## NaAg3O2 (Ibam, no. 72)
r²SCAN, harmonic results
RMS displacement of Ag along one axis at 298 K (r2SCAN): 0.1322 Å